{"compound": "tungstenite (tungsten disulphide)", "space_group": "P63/mmc, no. 194", "system": "point defect Va_{W}, 2H polytype, at the measured lattice, charge 0, atom: S with 2 W at 2.34 to 2.39 Å, 2.4 Å from the defect", "method": "HSE06 ΔSCF on r2SCAN geometries", "remark": "such values missed their lab check, which had only other elements", "S 2p core-level shift relative to the perfect crystal [eV]": -1.16}
{"compound": "molybdenite (molybdenum(IV) sulfide)", "space_group": "P63/mmc, no. 194", "system": "Va_{S}–Va_{S}, 2H polytype, at the measured lattice, charge 0, atom: S with 3 Mo at 2.38 to 2.44 Å, 3.1 Å from the defect", "method": "HSE06 ΔSCF on r2SCAN geometries", "remark": "such values missed their lab check, which had only other elements", "S 2p core-level shift relative to the perfect crystal [eV]": 0.08}